Simulation summary

- orthorhombic AuSrAs2 (space group Cmcm, no. 63): r²SCAN average Bader charge of Sr 1.47 e, average Bader charge of Au -0.54 e, average Bader charge of As -0.47 e
- hexagonal Ag3Pd3Sc2 (space group P6_3/mmc, no. 194): r²SCAN principal component of the electric field gradient at the palladium site -8.14 ×10²¹ V/m², asymmetry parameter η of the Pd EFG tensor 0.45, Pd quadrupolar coupling constant CQ (absolute value) 130 MHz, maximum palladium nuclear quadrupole resonance (NQR) frequency 37.5 MHz, principal component of the electric field gradient at the silver site 5.07 ×10²¹ V/m², asymmetry parameter η of the Ag EFG tensor 0.67
- rhombohedral In4HgAs4Se (space group R3m, no. 160): r²SCAN+rVV10 centroid of the occupied As 4s PDOS (EF = 0) -10.70 eV, As 4p electron count per atom (filled states) 3.8, centroid of the occupied As 4p PDOS (EF = 0) -2.61 eV, Se 4p electron count per atom (filled states) 4.9, centroid of the occupied Se 4p PDOS (EF = 0) -2.69 eV
- orthorhombic TlSH (space group Cmcm, no. 63): r²SCAN Tl 6s electron count per atom (filled states) 1.9, occupied Tl 6s band centre relative to the VBM -5.00 eV, Tl 6p electron count per atom (filled states) 0.9, H 1s electron count per atom (filled states) 0.5, occupied H 1s band centre relative to the VBM -5.59 eV, S 3p electron count per atom (filled states) 4.6
- rhombohedral PuMnCa2O6 (space group R-3, no. 148): r²SCAN+U average Bader charge of Ca 1.60 e, average Bader charge of Mn 2.01 e, average Bader charge of Pu 2.38 e, average Bader charge of O -1.26 e
- LiTbSe2 (space group R-3m): HSE (remark: 4f levels left out) calculated direct band gap 3.52 eV
- monoclinic Sr6PN2Cl3 (space group C2/m, no. 12): r²SCAN+rVV10 P 3p electron count per atom (filled states) 5.0, occupied P 3p band centre relative to the VBM -0.56 eV, N 2p electron count per atom (filled states) 4.9, occupied N 2p band centre relative to the VBM -0.47 eV, Cl 3p electron count per atom (filled states) 5.7, occupied Cl 3p band centre relative to the VBM -4.99 eV
- orthorhombic SnIn2Pt3 (space group Cmcm, no. 63): r²SCAN DOS(EF) (with SOC) 0.36 per eV per atom
- tetragonal Mn4VNb3 (space group P4/mmm, no. 123): r²SCAN σ_abs/V for a small spherical nanoparticle in water at λ = 400–700 nm 8.9 μm²/μm³, σ_abs/V for a small spherical nanoparticle in water at λ = 700–1350 nm 3.5 μm²/μm³
- Cs3Eu(AsO4)2 (space group P21/m): r²SCAN E_f -2.08 eV per atom
- cubic In2Y6O (space group Fm-3m, no. 225): r²SCAN mean Y Bader volume 20.6 Å^3, mean In Bader volume 43.9 Å^3, mean O Bader volume 13.4 Å^3
- hexagonal Ni17Lu2 (space group P6_3/mmc, no. 194): r²SCAN mean Lu Bader volume 13.5 Å^3, mean Ni Bader volume 11.8 Å^3